## CH2CHCHCH2* + O* → CH2CHCHCH* + OH* step on the (100) surface of Rh
harmonic transition-state theory on RPBE//rev-vdW-DF2 results
log10 of the forward rate constant in site⁻¹ s⁻¹ at 200 °C and unit coverages: 0.7
log10 of the forward rate constant in site⁻¹ s⁻¹ at 300 °C and unit coverages: 2.7
log10 of the forward rate constant in site⁻¹ s⁻¹ at 400 °C and unit coverages: 4.1
log10 of the reverse rate constant in s⁻¹ at 300 °C, per site at unit coverages: 3.0

## sapphire (aluminium oxide), Be(Al), charge +2, spin 3/2, about C3 symmetry, nucleus: O with 4 Al at 1.87 to 2.03 Å, 2.47 Å from the atom with the most spin, mean of 3 alike
DD-PBE0 on HSE06 geometries results
¹⁷O Fermi contact term: -7.10 MHz
uniaxial hyperfine constant b of the oxygen-17 nucleus (A∥ = a + 2b): -7.16 MHz
¹⁷O quadrupolar coupling constant CQ: -0.94 MHz
integrated spin magnetization in the atom's Voronoi volume: 0.120 electrons

## the reaction SiH3CH3* → SiH2CH3* + H* on Si-terminated C54-TiSi2(111) precovered with 8.8 Si per nm², 1.36 nm² cell
RPBE//rev-vdW-DF2 results
reverse barrier referenced to the products adsorbed separately: 1.51 eV
saddle-point energy with respect to the gaseous reactant: 1.15 eV

## BCl3 adsorbed on Br-terminated Si(100)-(2×1) with one Br per dimer atom, coverage 0.85 per nm², intact
ωB97M-V//r²SCAN+rVV10 results
remark: not checked against measurements
adsorption energy (negative if bound): -0.32 eV

## amorphous In-Ga oxide (In:Ga = 1:5), O atom (bonded to 3 Ga; to 2 Ga without the defect; 3.54 Å from the defect) at an O vacancy holding one H (charge +1; as H on metal; the missing O was bonded to 3 Ga; nearest metals Ga at 1.9 Å, Ga at 2.1 Å, Ga at 2.4 Å, Ga at 3.4 Å and Ga at 3.6 Å)
r2SCAN meta-GGA results
remark: not checked against measurements; a learned potential made the glass; includes a lasting rearrangement of the glass; without the cell's charged background, about 0.2 eV higher per unit of positive charge; with the core hole its sign may differ
O 1s binding energy shift in the initial-state approximation, relative to the O mean in the pristine film: -0.36 eV
initial-state O 1s core-level shift (CLS) from the same atom's binding energy in the pristine structure: 0.43 eV

## diamond-cubic Ge [Fd-3m], Bi on Ge's site next to C on Ge's site, net spin 1 μB at charge 0 and 0 μB at charge -1
r2SCAN meta-GGA results
remark: one charge would lose its carrier to a band
ΔQ (0/-1): 1.63 amu^½ Å
largest shift in atomic position between the relaxed 0 and -1 charge states: 0.20 Å

## magnesia, Hg(Mg), charge -1, spin 1/2, about Oh symmetry, nucleus: O with 6 Mg at 2.10 to 2.11 Å, 3.64 Å from the atom with the most spin, mean of 8 alike
r²SCAN on HSE06 geometries results
¹⁷O quadrupolar coupling constant CQ: -0.02 MHz
integrated spin magnetization in the atom's Voronoi volume: 0.002 electrons

## ruthenium metal [Fm-3m], in shear on (111) along [1-10], other stresses relaxed
RPBE results
shear stress based on instantaneous area at a shear strain γ of 1.4%: 1.94 GPa
shear stress based on instantaneous area at a shear strain γ of 3.5%: 4.82 GPa
shear stress based on instantaneous area at a shear strain γ of 7%: 9.86 GPa

## single Co adatom on Ta(110) with Mo in a quarter of its top layer
r²SCAN+rVV10 results
remark: functionals disagree on its spin; the added element's arrangement is assumed
minimum adatom–Ta distance at the TS of the lowest-barrier hop: 2.41 Å
transition-state height above the clean surface's topmost atom, for the lowest-barrier hop: 1.87 Å
Bader charge at the saddle point of the lowest-barrier hop: -0.41 e
adatom local spin magnetic moment, magnitude, by Hirshfeld analysis at the saddle of the minimum-barrier hop: 1.87 μB

## gas-phase protolysis MnCp2 + HCOOH → Mn(HCOO)Cp + CpH
r²SCAN-D4//ωB97X-D3(BJ) results
remark: the same calculation in ωB97M-V missed its lab check on activation energies; a ground state's spin is unsure
activation enthalpy at 298 K (from separated reactants, sextet path): -32.6 kJ/mol

## free-standing (001) slab of polar orthorhombic (Pca21) ZrO2 with 6 cation layers, polar axis c, 1×2 cell, with 2 × (OH⁻ added on the positive face and H⁺ added on the negative face), doped with 1 N for O and 1 F for O per 53 Å² cell, dopants in the outermost cation layer at the polarization's positive face
r²SCAN on r²SCAN+rVV10 geometries results
remark: not checked against measurements; includes a lasting rearrangement of the host; sensitive to the arrangement of H
E_vac offset change vs. undoped film (P+ face minus P− face): -0.50 eV

## baddeleyite-type hafnium dioxide, Zr(Hf)–Ta(Hf) complex, charge 0, spin 1/2, about C1 symmetry, nucleus: Ta with 7 O at 2.01 to 2.23 Å, part of the defect and with the most spin
PBEsol on HSE06 geometries results
remark: transition-metal guests' couplings missed their lab check; much of the isotropic part may be the PAW potential's error; the PAW potential made test molecules' isotropic parts too large; the orbital term is left out, and may be large; the isotropic part lacks core polarization
isotropic hyperfine interaction parameter for tantalum-181: -253 MHz

## SiHF3 adsorbate on the Si-terminated (021) surface of ZrSi2 (axis setting c < a < b)
detailed balance with unit sticking on optB88-vdW//rev-vdW-DF2 results
remark: the same calculation in rev-vdW-DF2 missed its lab check on binding energies
log10 of the rate constant for desorption in s⁻¹ at 200 °C: 12.6
log10 of the rate constant for desorption in s⁻¹ at 300 °C: 13.0
log10 of the rate constant for desorption in s⁻¹ at 400 °C: 13.1

## SiO2 on Si0.5Ge0.5(001) strained to Si, interstitial H (charge +1; 1.8 Å into the Si0.5Ge0.5 from the interface; nearest its centre are H at 0.0 Å, Si at 1.7 Å and Si at 1.7 Å) in a stack
PBEsol on HSE06 geometries results
remark: atoms' shifts narrowly missed their lab check; one small model of the interface; the alloy is an ordered stand-in; includes a wider rearrangement of the stack
change in Si 2p binding energy on introducing the defect (initial-state model, single atom, lower in value of 2 kinds of site 1.7 Å from the defect centre): 1.23 eV
defect-induced Si 2p XPS binding energy shift in the initial-state approximation for the one atom of the higher-valued of 2 types located 1.7 Å from the center of the defect: 1.29 eV
change in O 1s binding energy on introducing the defect (initial-state model, single atom, lower in value of 2 kinds of site 2.5 Å from the defect centre): 0.74 eV
defect-induced O 1s XPS binding energy shift in the initial-state approximation for the one atom of the higher-valued of 2 types located 2.5 Å from the center of the defect: 0.85 eV
defect-induced initial-state O 1s core-level shift for one atom 2.6 Å from the defect center: 0.65 eV
defect-induced initial-state Si 2p core-level shift for one atom 3.2 Å from the defect center: 0.78 eV

## unpassivated Cu2O(111) surface, etch step HCl(g) → Cl (on 1 Cu) + H (on 1 O), with the surface's Cu-Cu formed, and Cu-Cu parted (HCl splitting its H-Cl bond, starting over Cu and O), 1.24 nm² cell
HSE06-D3(BJ)//r²SCAN+rVV10 results
remark: not checked against measurements; the surface is metastable, as it has a lower form
ΔE_rxn from isolated reactants to product: -1.97 eV

## antipolar orthorhombic Pbca Hf0.25Zr0.75O2 with a lanthanum cation fraction of 12.5% and a compensating oxygen-vacancy concentration of 3.12% of O sites, stress-free, one quasi-random Zr21Hf7La4O62 cell
r²SCAN+rVV10 results
effective coordination number of O: 3.2
mean bond length at O sites: 2.151 Å

## the aqueous equilibrium [Mg(C3H3O4)(H2O)4]⁺ ⇌ [Mg(C3H2O4)(H2O)4] + H⁺, ligand, in any protonation state: malonate
LC-ωPBE-D3(BJ)/SMD//B3LYP-D4 with no outer waters and a literature proton hydration energy results
remark: the same calculation in ωB97M-V/SMD missed its lab check; the method's mean absolute error on like measurements is 4.1 log units
pK_a at 25 °C: 3.1

## the gas-phase protolysis Rh(C2H4)2(acac) + HI → Rh(C2H4)2I + Hacac, Hacac: acetylacetone (enol), acac: acetylacetonate
r²SCAN-D4//ωB97X-D3(BJ) results
remark: the same calculation in ωB97M-V missed its lab check on transition metals' reaction enthalpies
heat of reaction ΔH at 298 K: 36.3 kJ mol⁻¹

## alpha-cristobalite SiO2 (101) surface carrying 4.9 × 10¹⁴ single silanols/cm², band of the bend of CH bonded to two C and Hf (the 2nd highest in wavenumber of 6 such; 2 modes per cell) at the reacting site after the step O-H* + HfCp2Me2 → O-Hf(C5H5)2Me* + CH4, 1.6 nm² cell
rev-vdW-DF2 results
remark: not checked against measurements; the product may have lower forms
integrated IR absorption intensity per cell, polarised along the surface normal: 0.2 km/mol

## ferroelectric orthorhombic (Pca2_1) Hf0.5Zr0.5O2(111) sandwiched between short-circuited Ir(111) electrodes, 6 cation planes thick, ordered alloy, fcc Ir strained to fit the film, abrupt single-domain model, polarization counted from cubic fluorite, polarized from bottom to top, with one O vacancy just under cation plane 6 from the bottom (by its place in the cubic fluorite), on a site that is threefold in the bulk, one per 45 Å², neutral cell
PBEsol on r²SCAN+rVV10 geometries results
remark: not checked against measurements; the vacancy moved to another sort of site, and these values are for that one
ΔE_vac (ref. O2, 0 K, uncorrected): 3.14 eV

## low-density a-InGaZnO4 model with ρ = 5.53 g·cm⁻³, H that isn't a hydroxyl's at an O vacancy holding one H (charge 0; with one electron trapped on metals)
LAK on r²SCAN geometries results
remark: not checked against measurements; a learned potential made the glass; such forms are almost never the stable ones; most sites may ionize in a larger cell; some sites aren't minima in HSE06
isotropic ¹H hyperfine constant averaged over the 6 sites coordinated by 1 In and 1 Zn: 97 MHz
mean isotropic hyperfine coupling constant of ¹H over the 3 sites bonded to 2 Zn: 126 MHz

## the reaction SiH2Cl2* → SiHCl2* + H* on Si-terminated Mo3Si(110) precovered with 14.8 F per nm², 1.35 nm² cell
rev-vdW-DF2 results
remark: not checked against measurements; the surface itself rearranges; the layer rearranges into a lower form than its reference; it may split as it lands; the layer rearranges into a higher form than its reference, and a lower one may exist; the layer has a lower arrangement that the search missed; may include a further rebuilding of the surface
reaction energy for separately adsorbed reactants and products: -0.12 eV

## cyclo[C(CCH2)CHCHCHCH]_ads → cyclo[C(CCH2)CCHCHCH]_ads + H_ads at the Co/Si-terminated CoSi2(110) surface
rev-vdW-DF2 results
remark: this method missed its lab check
Ea from the adsorbed reactant: 0.68 eV
saddle-point energy with respect to the gaseous reactant: -2.29 eV

## dissociation of adsorbed WO(C2H5)F3 into adsorbed WO(C2H4)F3 and H on W(110)
r²SCAN+rVV10//rev-vdW-DF2 results
remark: the same calculation in rev-vdW-DF2 missed its lab check
Ea from the adsorbed reactant: 0.86 eV

## (Sr, Ge)-codoped w-AlN with Sr on 25% and Ge on 25% of cation sites, stress-free, one quasi-random Al24Sr12Ge12N48 cell
r²SCAN+rVV10 results
mean Bader net atomic charge on aluminum: 2.48 e
mean Bader net atomic charge on strontium: 1.44 e
mean Bader net atomic charge on germanium: 1.98 e
mean Bader net atomic charge on nitrogen: -2.09 e

## C at an interstitial site near the interface between (1-100)-oriented 4H-SiC and its SiO2 overlayer, 0.6 Å into the amorphous SiO2 from interface 2, bonded to 1 C + 1 O at charge +2, bonded to 1 C + 2 Si at charge -2
TASK results
remark: one site in one model; the same calculation in HSE06 missed its lab check
spacing of the (q/q−1) and (q+1/q) charge transition levels, U_eff = ε(q/q−1) − ε(q+1/q), at q = +1: 1.26 eV
spacing of the (q/q−1) and (q+1/q) charge transition levels, U_eff = ε(q/q−1) − ε(q+1/q), at q = 0: 1.17 eV

## glassy In2O3, O atom (of a hydroxyl; neighbours In at 2.11 Å (which has 6 O), In at 2.20 Å (6 O), In at 2.33 Å (6 O); H at 0.974 Å; 0.97 Å from the defect) at interstitial H (charge +1; as a hydroxyl; nearest metals In at 2.5 Å, In at 2.6 Å, In at 2.6 Å, In at 3.0 Å and In at 3.4 Å), 1 eV broadening, energy scale calibrated to ZnO's measured peak
LAK with a full core hole on r²SCAN geometries results
remark: not checked against measurements; a learned potential made the glass
oxygen K-edge photoabsorption cross section at peak 1 of 2: 2.02 Mb
cross section at the 2nd of 2 maxima in the O K-edge NEXAFS: 0.78 Mb

## Ni(CH2CHCH2)2/SiH2Cl2 thermal ALD of NiSi on Ni/Si-terminated NiSi(010), cell axes ordered b < a < c, doses: 10 Pa for 2 s then 100 Pa for 10 s, with 5 s purges
a mean-field microkinetic model on optB88-vdW//rev-vdW-DF2 (worse than guessing on published processes) results
remark: this model missed its lab check; growth from the precursor alone may be false; the precursor already loosens a ligand as it lands; the model has no sink for the precursor's carbon, so any that stays limits growth; saturation is unsure, as dense layers rebuild the surface; unlimited, CVD-like growth from an endless supply of gas, with solid C favoured
net Ni atom uptake per ALD cycle at 200 °C: 0.53 atoms/nm²
net Si atom uptake per ALD cycle at 200 °C: 0.53 atoms/nm²

## the reaction SiH4* → SiH3* + H* on Si-terminated NbSi2(10-12) precovered with 6.5 Br per nm², 1.53 nm² cell
rev-vdW-DF2 results
remark: this method missed its lab check on clean surfaces' barriers; the surface itself rearranges
Ea from the adsorbed reactant: 0.61 eV
reverse barrier referenced to the products adsorbed separately: 0.85 eV
saddle-point energy with respect to the gaseous reactant: 0.40 eV

## bare Re(0001) surface, ordered monolayer of the phosphonic acid C6H7O3P (R-PO(OH)2 → RPO3H* + ½ H2, R = phenyl), 4.36 molecules per nm², 2 per cell
rev-vdW-DF2 results
remark: this kind of calculation missed its lab check
film thickness from the topmost atom of the uncoated substrate to the topmost atom of the monolayer, ignoring hydrogen: 7.3 Å

## gaseous ZrH2F, name: fluorodihydridozirconium
binary-encounter-Bethe (BEB) theory on G0W0 levels//ωB97X-D3(BJ) results
remark: not checked against measurements
Maxwellian electron-impact ionization rate coefficient at Te = 2 eV: 4.4e-16 m³/s
Maxwellian electron-impact ionization rate coefficient at Te = 3 eV: 2.7e-15 m³/s
Maxwellian electron-impact ionization rate coefficient at Te = 5 eV: 1.4e-14 m³/s
Maxwellian electron-impact ionization rate coefficient at Te = 10 eV: 6.1e-14 m³/s

## near-interfacial V_O in an amorphous HfO2/Al2O3 bilayer, both layers amorphous, 4.1 Å into the amorphous Al2O3 from interface 1, at a site bonded to 3 Al
HISS results
remark: one site in one model; shallow levels aren't counted; a nearby site is lower; a lower state of another sort isn't counted; a lower structure may be missing
lowest-formation-energy charge state with the Fermi level at the valence band edge of amorphous HfO2: 2 e
most stable charge state when EF lies at the CBM of a-HfO2: 0.00 e